Simulation summary

According to r2SCAN+rVV10, a freestanding Hf0.5Zr0.5O2 membrane with (111) faces and 3 cation layers, derived from the polar oIII polymorph (Pca2_1) (c-axis polarization, plane-by-plane Hf/Zr alternation, top and bottom each with 4 × (2 F in place of one O) per 45 Å² cell) (remark: not checked against measurements; it may have no barrier to the lower form; only metastable) has a mean QTAIM charge of the cations in cation plane 1 from the surface at the positive end of the polarization of 2.74 e, a mean QTAIM charge of the cations in cation plane 2 from the surface at the positive end of the polarization of 2.67 e and a mean QTAIM charge of the cations in cation plane 3 from the surface at the positive end of the polarization of 2.75 e.
At the r2SCAN+rVV10 level, a freestanding HfO2 membrane with (110) faces and 8 cation layers, derived from the polar oIII polymorph (Pca2_1) (polar c axis, coverage of 4 H2O per 36 Å² on each face) (remark: not checked against measurements) shows a layer-averaged cation Bader charge (cation layer 1 from the surface, mean of top and bottom) of 2.68 e, a layer-averaged cation Bader charge (cation layer 2 from the surface, mean of top and bottom) of 2.66 e, a layer-averaged cation Bader charge (cation layer 3 from the surface, mean of top and bottom) of 2.66 e and a layer-averaged cation Bader charge (cation layer 4 from the surface, mean of top and bottom) of 2.66 e.